{"formula": "monoclinic hafnium dioxide", "sg": "P21/c, #14", "case": "H_i–H_i center, charge -1, spin 1/2, about Ci symmetry, nucleus: Hf with 2 H at 2.05 to 2.49 Å and 7 O at 2.07 to 2.28 Å, 2.05 Å from the atom with the most spin, mean of 2 alike", "xc": "r²SCAN on HSE06 geometries", "remark": "hardly checked against measurements for such a metal; this charge is never the stable one; the orbital term is left out, and may be large; the isotropic part lacks core polarization", "¹⁷⁷Hf isotropic hyperfine parameter a_iso [MHz]": 59.9, "¹⁷⁷Hf dipolar HFC A_dip (A∥ = A_iso + 2A_dip) [MHz]": 7.87}
{"formula": "HfZrO4 (hafnium zirconate)", "sg": "Pc, #7", "case": "Ge_Hf, polar orthorhombic phase, Hf and Zr in alternate (001) planes, charge +1, spin 1/2, about C1 symmetry, nucleus: Hf with 7 O at 2.01 to 2.60 Å, 2.6 Å from the atom with the most spin", "xc": "hybrid DFT (HSE06)", "remark": "the isotropic part lacks core polarization", "¹⁷⁷Hf isotropic hyperfine parameter a_iso [MHz]": -7.01, "¹⁷⁷Hf dipolar HFC A_dip (A∥ = A_iso + 2A_dip) [MHz]": 0.31}
{"formula": "hafnon (hafnium orthosilicate)", "case": "B_Si, charge +1, spin 1, about C2v symmetry, nucleus: Hf with 8 O at 2.11 to 2.28 Å, 3.99 Å from the atom with the most spin", "xc": "PBEsol on HSE06 geometries", "remark": "a lower, rearranged state exists; another electronic state than HSE06's; the isotropic part lacks core polarization", "¹⁷⁷Hf isotropic hyperfine parameter a_iso [MHz]": -3.03, "¹⁷⁷Hf dipolar HFC A_dip (A∥ = A_iso + 2A_dip) [MHz]": -0.01}